Within MACE-MPA-0+D3(BJ) (machine-learned potential), AlIn3P2AsSb [P1] is found to have a mean atomic volume of 26.8 Å^3/atom.

PtSeS [P2/m] was studied in r2SCAN+rVV10, where its lowest optical phonon frequency at Γ (imaginary shown as negative) equals 24.74 cm⁻¹.